Simulation summary

Within RPBE on rescaled rev-vdW-DF2 geometries, a single Ru-for-W substitution 5.1 Å under the terminating Si plane of tetragonal WSi₂(112) (remark: the same calculation in rev-vdW-DF2 missed its lab check on pure metals) is found to have a Ru_W defect formation energy with chemical potentials from solid Ru and solid W of -0.38 eV.
Within rev-vdW-DF2, one phosphorus atom incorporated substitutionally on the titanium sublattice 4.2 Å beneath the C49-TiSi₂(021) surface terminated by silicon (axes a < c < b, P relaxes off the site) (remark: this method missed its lab check on pure metals; the real surface would probably be partly covered by its own adatoms) is found to have a ΔE for host + PH₃(g) → host with P in place of one Ti + 3/2 H₂(g) + Ti(s) of 3.76 eV.
Within RPBE on rescaled rev-vdW-DF2 geometries, I substituting for one Al atom at a depth of 1.1 Å in Al-terminated Al₃Ti(110) (I relaxes off the site) (remark: the same calculation in rev-vdW-DF2 missed its lab check on pure metals) is found to have a substitution energy of I for Al (I referenced to gas-phase HI minus ½ H₂, Al to solid Al) of 0.91 eV and a segregation energy relative to the equivalent site 4.0 Å below the surface (negative if this site is favored) of -1.93 eV.
Within r²SCAN+rVV10 on rescaled rev-vdW-DF2 geometries, the Si-terminated tetragonal MoSi₂(112) surface with one Si atom at 0.5 Å depth replaced by P (remark: the same calculation in rev-vdW-DF2 missed its lab check on pure metals) is found to have a ΔE for host + PH₃(g) → host with P in place of one Si + 3/2 H₂(g) + Si(s) of -0.57 eV and a segregation energy relative to the equivalent site 4.4 Å below the surface (negative if this site is favored) of -0.51 eV.